compound; symmetry; theory; calculated band-gap energy [eV]
(C2H8N)2(Br2)Br2; P-1; r²SCAN+D4; 2.3
NaNbO2; P-6m2; DFT (r2SCAN); 1.6
ScNbF6; Fm-3m; hybrid DFT (HSE06); 1.9
ZnBe3ReN5; Cc; GW (G₀W₀@r²SCAN); 2.8